DFT results

unsupported 8-cation-layer (101) slab cleaved from ferroelectric o-HfO2 (Pca21), polar c axis, 1 O replaced by N on the positive surface and as many H⁺ adsorbed on the negative surface per 36 Å² cell by LDA on r2SCAN+rVV10 geometries (remark: not checked against measurements) => surface formation energy (mean of both faces, relative to the crystal and free NH3 and H2O at 0 K) 2.20 J m-2, energy with respect to the bulk monoclinic (P21/c) phase and isolated NH3 and H2O molecules at 0 K 672.8 meV per cation, parent bulk phase energy with the monoclinic (P21/c) bulk set to zero 48.6 meV per cation, ΔE_rxn per surface charge pair for bare slab + NH3 → modified slab + H2O -0.036 eV
unsupported 8-cation-layer (101) slab cleaved from ferroelectric o-ZrO2 (Pca21), c as polar axis, F⁻ bound to the positive polar surface and F on O sites of the negative one, areal density 1 per 37 Å² each by HSE06 on r2SCAN+rVV10 geometries (remark: not checked against measurements) => surface formation energy (mean of both faces, relative to the crystal and free HF and H2O at 0 K) 0.92 J m-2, energy with respect to the bulk monoclinic (P21/c) phase and isolated HF and H2O molecules at 0 K 329.8 meV per cation, parent bulk phase energy with the monoclinic (P21/c) bulk set to zero 62.7 meV per cation, ΔE_rxn per surface charge pair for bare slab + HF → modified slab + H2O -3.957 eV, vacuum level of the positively polarized surface relative to the negatively polarized surface -0.67 eV, ΔIP vs. bare film (bulk VBM reference, mean of both surfaces) 0.45 eV